Simulation summary

CsSrAs in No. 129 / HSE / computed minimum direct energy gap 1.87 eV
(C$_2$H$_2$N$_4$)(Cl$_2$) in No. 2 / HSE / computed minimum direct energy gap 2.93 eV
AgPS$_3$ in No. 12 / HSE / computed minimum direct energy gap 2.63 eV
KSi$_2$O$_3$N in No. 4 / HSE / computed minimum direct energy gap 6.05 eV
TiF2 in Fm-3m / HSE / computed minimum direct energy gap 3.41 eV / mass density 4.15 g/cc [experimental value: TiF2 (phase not stated): density 3.79 g/cm³ (powder, 298 K)]
TeOF$_2$ in No. 4 / r²SCAN / computed minimum direct energy gap 4.86 eV
Lu3ScTe6 in C2/m / HSE / computed minimum direct energy gap 1.95 eV
CsBaAsP$_6$ in No. 1 / HSE / computed minimum direct energy gap 2.47 eV